r2SCAN+D3(BJ) gives a two-dimensional crystal of rhombohedral Bi<sub>2</sub>Te<sub>3</sub> (space group R-3m) (3-layer) a mean distance to the nearest neighbour of 3.098 Å, a height between the outermost atoms of 28.54 Å and a mean spacing of the layers of 10.51 Å.
HSE06 gives the BaCu<sub>2</sub>HfSe<sub>4</sub>(001) surface (space group I222) (thickness t = 4.2 Å) a mean distance to the nearest neighbour of 2.476 Å, a distance between the film's outermost nuclei of 2.794 Å and a shortest distance between two atoms of 2.326 Å.
PBEsol predicts that the MnCo<sub>3</sub>Al<sub>4</sub>(110) surface (space group P4/mmm) (thickness t = 4.0 Å) has a mean distance to the nearest neighbour of 2.448 Å, a distance between the film's outermost nuclei of 2.347 Å and a shortest distance between two atoms of 2.414 Å.
r2SCAN gives the L12 AgCu<sub>3</sub>(111) surface (space group Pm-3m) (thickness t = 6.4 Å) a mean distance to the nearest neighbour of 2.572 Å, a distance between the film's outermost nuclei of 4.468 Å and a shortest distance between two atoms of 2.547 Å.
r2SCAN predicts that the ScTaCo<sub>2</sub>Bi<sub>2</sub>(100) surface (space group Pmn2<sub>1</sub>) (thickness t = 8.6 Å) has a mean distance to the nearest neighbour of 2.495 Å, a distance between the film's outermost nuclei of 7.064 Å and a shortest distance between two atoms of 2.358 Å.
r2SCAN gives the (10-10) surface of CaCu2Si (space group P63/mmc) (7.0 Å film) a mean distance to the nearest neighbour of 2.480 Å, a distance between the film's outermost nuclei of 5.521 Å and a shortest distance between two atoms of 2.304 Å.
r2SCAN predicts that the Nb<sub>4</sub>AlC<sub>2</sub>P(11-20) surface (space group P-6m2) (thickness t = 6.4 Å) has a mean distance to the nearest neighbour of 2.238 Å, a distance between the film's outermost nuclei of 5.482 Å and a shortest distance between two atoms of 2.075 Å.
PBEsol gives the FeCo<sub>6</sub>Pd(11-20) surface (space group P3m1) (thickness t = 6.3 Å) a mean distance to the nearest neighbour of 2.388 Å, a distance between the film's outermost nuclei of 5.617 Å and a shortest distance between two atoms of 2.342 Å.
r2SCAN gives the Mg<sub>6</sub>AgAl(100) surface (space group I4/mmm) (thickness t = 8.9 Å) a mean distance to the nearest neighbour of 2.914 Å, a distance between the film's outermost nuclei of 6.804 Å and a shortest distance between two atoms of 2.755 Å.
PBEsol gives a (110)-oriented film of BaSr<sub>2</sub>Zn (thickness: approx. 8 Å, indexing: ordered cell, substitution: La for outermost Ba) a mean distance to the nearest neighbour of 3.300 Å, a height between the outermost atoms of 5.375 Å and a distance from a replaced site to the nearest atom of the rest of the film of 3.405 Å.
PBEsol predicts that a (010) film of Y2Ni2Sn (about 11 Å thick, with Au for the outermost Ni) has a mean distance to the nearest neighbour of 2.649 Å, a height between the outermost atoms of 10.86 Å and a distance from a replaced site to the nearest atom of the rest of the film of 2.506 Å.
HSE06 gives the Pb<sub>6</sub>S<sub>5</sub>Te(110) surface (space group P2/m) (thickness t = 3.7 Å) a mean distance to the nearest neighbour of 2.642 Å, a distance between the film's outermost nuclei of 3.249 Å and a shortest distance between two atoms of 2.517 Å.
PBEsol predicts that a (001) film of Y5GeTe4 (about 9 Å thick, with La for the outermost Y) has a mean distance to the nearest neighbour of 2.948 Å, a height between the outermost atoms of 6.649 Å and a distance from a replaced site to the nearest atom of the rest of the film of 2.877 Å.
r2SCAN predicts that the NbIr<sub>8</sub>(110) surface (space group I4/mmm) (thickness t = 5.8 Å) has a mean distance to the nearest neighbour of 2.659 Å, a distance between the film's outermost nuclei of 3.702 Å and a shortest distance between two atoms of 2.657 Å.
r2SCAN predicts that the (11-20) surface of Zr2W2C3 (space group R-3m) (7.8 Å film) has a mean distance to the nearest neighbour of 2.125 Å and a distance between the film's outermost nuclei of 6.587 Å.
r2SCAN predicts that the InAl<sub>2</sub>BAs<sub>4</sub>(11-20) surface (space group R3m) (thickness t = 9.8 Å) has a mean distance to the nearest neighbour of 2.312 Å, a distance between the film's outermost nuclei of 8.807 Å and a shortest distance between two atoms of 2.033 Å.
r2SCAN predicts that the SrCu<sub>2</sub>AsSb(100) surface (space group P4/nmm) (thickness t = 4.4 Å) has a mean distance to the nearest neighbour of 2.619 Å, a distance between the film's outermost nuclei of 2.749 Å and a shortest distance between two atoms of 2.447 Å.
r2SCAN gives the La<sub>2</sub>Ir(10-10) surface (space group P-3m1) (thickness t = 3.6 Å) a mean distance to the nearest neighbour of 2.710 Å, a distance between the film's outermost nuclei of 1.070 Å and a shortest distance between two atoms of 2.710 Å.
r2SCAN gives the YCoGa(10-10) surface (space group P-62m) (thickness t = 17.9 Å) a mean distance to the nearest neighbour of 2.608 Å, a distance between the film's outermost nuclei of 16.59 Å and a shortest distance between two atoms of 2.490 Å.
r2SCAN gives the Ti<sub>2</sub>Nb(001) surface (space group I4/mmm) (thickness t = 13.1 Å) a mean distance to the nearest neighbour of 2.802 Å, a distance between the film's outermost nuclei of 11.62 Å and a shortest distance between two atoms of 2.781 Å.
r2SCAN predicts that the (10-10) surface of YTaN2 (space group R-3m) (3.7 Å film) has a mean distance to the nearest neighbour of 2.103 Å, a distance between the film's outermost nuclei of 4.704 Å and a shortest distance between two atoms of 1.859 Å.
PBEsol predicts that the Sm<sub>2</sub>Fe<sub>2</sub>O<sub>3</sub>Se<sub>2</sub>(100) surface (space group I4/mmm) (thickness t = 3.9 Å) has a mean distance to the nearest neighbour of 2.196 Å, a distance between the film's outermost nuclei of 4.164 Å and a shortest distance between two atoms of 1.992 Å.
r2SCAN gives the Ta<sub>2</sub>NbSi<sub>2</sub>(100) surface (space group P4/mbm) (thickness t = 6.7 Å) a mean distance to the nearest neighbour of 2.528 Å, a distance between the film's outermost nuclei of 5.190 Å and a shortest distance between two atoms of 2.456 Å.
r2SCAN predicts that the Ti<sub>2</sub>VSi<sub>3</sub>(010) surface (space group Amm2) (thickness t = 7.5 Å) has a mean distance to the nearest neighbour of 2.493 Å, a distance between the film's outermost nuclei of 5.933 Å and a shortest distance between two atoms of 2.357 Å.
PBEsol predicts that a (001)-oriented film of LaPd<sub>4</sub>Sn<sub>6</sub> (thickness: approx. 10 Å, indexing: ordered cell, substitution: Ge for outermost Sn) has a mean distance to the nearest neighbour of 2.633 Å, a height between the outermost atoms of 8.623 Å and a distance from a replaced site to the nearest atom of the rest of the film of 2.560 Å.
r2SCAN gives the K<sub>2</sub>NaBi(10-10) surface (space group P6<sub>3</sub>/mmc) (thickness t = 4.9 Å) a mean distance to the nearest neighbour of 3.143 Å, a distance between the film's outermost nuclei of 3.965 Å and a shortest distance between two atoms of 2.859 Å.
r2SCAN gives the HgS(110) surface (space group P4<sub>2</sub>/mnm) (thickness t = 12.7 Å) a mean distance to the nearest neighbour of 2.497 Å, a distance between the film's outermost nuclei of 10.31 Å and a shortest distance between two atoms of 2.428 Å.
PBEsol gives a (001)-oriented film of Sc<sub>4</sub>TiSb<sub>5</sub> (~14 Å slab cut parallel to {100} of the cubic parent structure, with Y occupying the outermost Sc sites) a mean distance to the nearest neighbour of 2.839 Å, a height between the outermost atoms of 12.04 Å and a distance from a replaced site to the nearest atom of the rest of the film of 2.894 Å.
HSE06 gives the (001) surface of FeSeS (space group P213) (11.0 Å film) a mean distance to the nearest neighbour of 2.247 Å, a distance between the film's outermost nuclei of 9.836 Å and a shortest distance between two atoms of 2.215 Å.
r2SCAN gives the (10-10) surface of Sc3IrGa5 (space group P-62m) (5.7 Å film) a mean distance to the nearest neighbour of 2.618 Å, a distance between the film's outermost nuclei of 4.527 Å and a shortest distance between two atoms of 2.567 Å.
PBEsol gives the La<sub>3</sub>RuSn(010) surface (space group P2<sub>1</sub>/m) (thickness t = 10.9 Å) a mean distance to the nearest neighbour of 2.698 Å, a distance between the film's outermost nuclei of 10.48 Å and a shortest distance between two atoms of 2.340 Å.
r2SCAN predicts that the WPd<sub>3</sub>Cu<sub>2</sub>(110) surface (space group P4/mmm) (thickness t = 3.9 Å) has a mean distance to the nearest neighbour of 2.549 Å, a distance between the film's outermost nuclei of 2.047 Å and a shortest distance between two atoms of 2.532 Å.